formula & case & functional & remark & mean F-Zr ICOHP for added F bonded to 1 Zr [eV] & avg. F-Zr bond order from ICOBI, added F on 1 Zr \\
\hline
hydroxylated ($\bar{1}$11)-oriented monoclinic ZrO$_2$ with 4.5 bridging OH nm⁻², plus 3.0 adsorbed HF nm⁻² & periodic surface cell, 1.33 nm² in area & r2SCAN+rVV10 & a rebuilt layer, which a real surface needn't reach; from a provisional projection & -4.81 & 0.56 \\